First-principles data

| formula | space group | theory | remark | energy relative to the fluorite structure [meV/atom] |
|---|---|---|---|---|
| anatase-type zirconia | - | WC | doubtful: it includes the strain energy of another functional's geometry | 7.98 |
| monoclinic hafnium oxide | P2₁/c, no. 14 | revPBE | doubtful: it includes the strain energy of another functional's geometry | -101.0 |